{"formula": "trigonal Te2MoO9", "sg": "No. 164", "xc": "PET-OMat-S (machine-learned potential)", "bulk modulus K [GPa]": 174}
{"formula": "NbSe2", "sg": "P63/mmc", "case": "sheet, 3 layers", "xc": "PBE+D3(BJ)", "cleavage energy Ecl [J m⁻²]": 0.7}
{"formula": "cubic carbon (C)", "sg": "No. 227", "case": "(111) slab, H-terminated 8.2 Å slab", "xc": "PBEsol+D3", "VBM depth below vacuum [eV]": 3.6}
{"formula": "LaAsO3", "sg": "P21/m", "case": "(001) surface, 6.1 Å film", "xc": "GGA-PBE", "VBM depth below vacuum [eV]": 5.0}
{"formula": "orthorhombic CsLi2Cl3(110) surface", "sg": "No. 63", "case": "t_film = 21.9 Å", "xc": "GGA-PBEsol", "VBM depth below vacuum [eV]": 7.0}
{"formula": "MgTe", "sg": "F-43m", "case": "I substituting for Te, 1 in 16", "xc": "GGA-PBE", "cell parameter a [Å]": 6.555, "mean dopant-site bond length (CN = 4) [Å]": 3.049, "per-atom volume change ΔV/V0 [%]": 2.195}
{"formula": "orthorhombic CuSn4(110) surface", "sg": "No. 68", "case": "t_film = 8.5 Å", "xc": "GGA-PBE", "specific surface energy [J m⁻²]": 0.4}
{"formula": "trigonal Mg2ZnO3", "sg": "No. 164", "case": "substitutional Ga impurity at the Zn site, 1-in-4 replacement", "xc": "PBE0", "remark": "doubtful", "cell spin magnetic moment [Bohr magnetons]": 0.500, "largest atomic spin magnetic moment [Bohr magnetons]": 0.216}